We ran DD-r2SCANH with spin-orbit coupling on K3TlTiO2F4 in I4mm and found that its excess of the least direct gap over the band gap by DD-r2SCANH is 1.04 eV.

When LiSmS2 in C2/m is calculated with DD-r2SCANH (remark: 4f levels left out), the excess of the least direct gap over the band gap by DD-r2SCANH is 0.08 eV.